Simulation summary

Ir4S3OCl4 (P3m1) / rVV10 / formation energy per atom -0.48 eV/atom
HfTiGe₂Si₂ (C2, no. 5) / AM05 (remark: doubtful: it includes the strain energy of another functional's geometry) / formation energy per atom -0.57 eV/atom
Sr₄As₂O (I4mm, no. 107) / DFT (r2SCAN) / formation energy per atom -1.86 eV/atom
Ba₃SrZn₄O₈ (Pm, no. 6) / DFT (PBEsol) / formation energy per atom -2.11 eV/atom
t-LaVO₄ / SCAN (remark: doubtful: it includes the strain energy of another functional's geometry) / formation energy per atom -3.34 eV/atom
YGa₃ (Pm3̄m, no. 221) / hybrid DFT (HSE06) / formation energy per atom -0.57 eV/atom
infinite-layer CaFeO₂ (P4/mmm, no. 123) / r²SCAN+rVV10 / formation energy per atom -2.31 eV/atom
KSe₈ (I4̄m2, no. 119) / rev-vdW-DF2 (remark: doubtful: it relaxed to a cell whose proportions differ from the given one's by over 8%) / formation energy per atom -0.07 eV/atom
Ag₂InSnSb₂ (R3m, no. 160) / PET-OMat-S (machine-learned potential) / formation energy per atom 0.04 eV/atom
Rb₂K₂Sr₃CaSb₄ (Fmm2, no. 42) / PET-OMat-S (machine-learned potential) / formation energy per atom -0.76 eV/atom
Ni₆GeSi₂ (P6̄, no. 174) / AM05 / formation energy per atom -0.57 eV/atom
Mo₂Ru₃Ag₃ (Amm2, no. 38) / hybrid DFT (HSE06) (remark: doubtful: it includes the strain energy of another functional's geometry) / formation energy per atom 0.47 eV/atom
Sc₂BiSe (R3̄m, no. 166) / rev-vdW-DF2 / formation energy per atom -1.15 eV/atom
CaYAuTe₃ (Cmcm, no. 63) / DFT (r2SCAN) / formation energy per atom -1.32 eV/atom
Zr₂AuZn (P4mm, no. 99) / AM05 / formation energy per atom -0.36 eV/atom
LaCo2GeSi (I4mm) / DFT (PBEsol) / formation energy per atom -0.71 eV/atom